{"compound": "Te2W", "system": "free-standing 2D crystal", "method": "PBEsol", "min. optical phonon freq. at Γ (imag. as negative) [1/cm]": 121.7}